Calculated properties

AlIn2AuO6 (space group P-1)
functional: PBEsol
cell volume per atom: 11.3 Å³ per atom